Calculated properties

## yttrium silver scandium oxide (YAg2ScO4) (P-3m1), at 600 K
r²SCAN results
cubic forces at classical thermal displacements percent of harmonic: 27
four phonon percent of heat carrying phonons scattering: 25
tunnelling percent of conductivity: 9

## lanthanum aluminum oxide (La3Al5O12) (Ia-3d), at 300 K
r²SCAN results
frequency below which heat is carried in 100 nm grains (50%): 65 cm-1
frequency below which heat is carried in 100 nm grains (90%): 290 cm-1

## CaBa3Ge2O8 (P-3m1), electrons
HSE06 + spin-orbit coupling results
Seebeck coefficient at 300 K (doping 1e+18 per cm³): -375 μV/K
Seebeck coefficient at 300 K (doping 1e+19 per cm³): -187 μV/K
Seebeck coefficient at 300 K (doping 1e+20 per cm³): -56 μV/K

## lanthanum cobalt oxide (LaCo3O6) (C2/m), at 600 K
r2SCAN+U results
lattice thermal conductivity: 14 W/(m K)
isotopically pure lattice thermal conductivity: 14 W/(m K)
lattice thermal conductivity in 100 nm grains: 12 W/(m K)
lattice thermal diffusivity: 4.4 mm²/s
isochoric heat capacity: 3.25 MJ/(m³ K)
heat capacity weighted anharmonic linewidth percent of frequency: 1.3

## brownmillerite-type Al2Ca2O5, holes
HSE06 + spin-orbit coupling results
Seebeck coefficient at 600 K (doping 1e+18 per cm³): 654 μV/K
Seebeck coefficient at 600 K (doping 1e+19 per cm³): 456 μV/K
Seebeck coefficient at 600 K (doping 1e+20 per cm³): 258 μV/K
Seebeck coefficient at 600 K (doping 1e+21 per cm³): 81 μV/K

## ordered Mg0.75Hg0.25O (Cmmm), electrons
HSE06 + spin-orbit coupling results
highest power factor over relaxation time (300 K): 2.1 ×10¹⁰ W/(m K² s)
highest power factor over relaxation time (600 K): 5.9 ×10¹⁰ W/(m K² s)
highest power factor over relaxation time (900 K): 11 ×10¹⁰ W/(m K² s)

## zirconium vanadium oxide (ZrVO4) (C2/m)
r2SCAN+U results
rms displacement at 298 K (Zr, a): 0.065 Å
rms displacement at 298 K (Zr, b): 0.063 Å
rms displacement at 298 K (Zr, c): 0.067 Å
rms displacement at 298 K (V, a): 0.067 Å
rms displacement at 298 K (V, b): 0.070 Å
rms displacement at 298 K (V, c): 0.062 Å

## titanium cobalt germanide (TiCoGe) (P-62m)
r²SCAN results
percent change of axes for 1 percent of volume (a): 0.39
percent change of axes for 1 percent of volume (c): 0.22

## InN2H5F2 (P21/c), electrons
r2SCAN + spin-orbit coupling results
Seebeck coefficient at 900 K (doping 1e+18 per cm³): -533 μV/K
Seebeck coefficient at 900 K (doping 1e+19 per cm³): -336 μV/K
Seebeck coefficient at 900 K (doping 1e+20 per cm³): -155 μV/K

## Li2Sn(OH)6 (P21/c), at 300 K
r²SCAN results
lattice thermal conductivity (a): 5.6 W/(m K)
lattice thermal conductivity (b): 4.3 W/(m K)
lattice thermal conductivity (c): 4.1 W/(m K)

## cubic perovskite MnCsF3
r2SCAN+U results
mean phonon frequency (Cs): 84 cm-1
mean phonon frequency (Mn): 190 cm-1
mean phonon frequency (F): 227 cm-1

## Ca6Se5S (C2/m), holes
r2SCAN + spin-orbit coupling results
highest power factor over relaxation time (300 K): 5.8 ×10¹⁰ W/(m K² s)
highest power factor over relaxation time (600 K): 16 ×10¹⁰ W/(m K² s)
highest power factor over relaxation time (900 K): 30 ×10¹⁰ W/(m K² s)

## Fe3F8·2H2O (P-1)
r2SCAN+U results
formation energy: -2.08 eV per atom

## Ba2InGaO5 (Imma), at 300 K
r²SCAN results
lattice thermal conductivity: 1.8 W/(m K)
isotopically pure lattice thermal conductivity: 1.8 W/(m K)
lattice thermal conductivity in 100 nm grains: 1.6 W/(m K)
lattice thermal diffusivity: 0.82 mm²/s
isochoric heat capacity: 2.22 MJ/(m³ K)
heat capacity weighted anharmonic linewidth percent of frequency: 5.7

## MgBa4Si2N6 (Fddd)
r²SCAN results
mean on site force constant (Ba): 91 N/m
mean on site force constant (Mg): 144 N/m
mean on site force constant (Si): 496 N/m
mean on site force constant (N): 219 N/m

## BaGe (Cmcm), electrons
r2SCAN + spin-orbit coupling results
remark: The undoped crystal's own electrons and holes change the coefficient by 10 μV/K or more up to 10²¹ per cm³ at 300 K, up to 10²¹ at 600 K and up to 10²¹ at 900 K, and the second set's often at heavier doping and lower temperature too. Those values hang on the overlap, and on giving electrons and holes the same relaxation time. r2SCAN can close a real gap. HSE06 gives these bands no gap
highest power factor over relaxation time (300 K): 3.0 ×10¹⁰ W/(m K² s)
highest power factor over relaxation time (600 K): 12 ×10¹⁰ W/(m K² s)
highest power factor over relaxation time (900 K): 21 ×10¹⁰ W/(m K² s)